Calculated properties

We ran G₀W₀@r2SCAN on rhombohedral ordered Ba<sub>0.2</sub>Sr<sub>0.8</sub>O [R-3m] and found that its computed minimum direct gap minus fundamental gap from G0W0, excluding exciton binding is 0.06 eV.
When tetragonal Al<sub>3</sub>AgAs<sub>2</sub>Se<sub>2</sub> [P-4m2] is calculated with AFQMC on cohesion (with the RPA's size correction), the cohesive energy from auxiliary-field quantum Monte Carlo is 3.77 eV atom⁻¹ and the proportion of the cohesion energy arising from correlation effects is 40 %.
When the (231) surface of orthorhombic Al<sub>2</sub>NiHf<sub>6</sub> [Ama2] (NM calculation) is calculated with r2SCAN meta-GGA, the γ<sub>surf</sub> is 2.02 J/m^2.
We ran GGA-PBEsol on monoclinic Ga<sub>2</sub>CoMg [P2<sub>1</sub>/c] and found that its magnetic moment per atom is 0.00 μ_B/atom.